{"compound": "(010)-oriented Mg3ZnIn2 surface", "space_group": "No. 189", "system": "thickness t = 9.9 Å", "method": "r2SCAN meta-GGA", "surface energy σ [J m⁻²]": 0.60}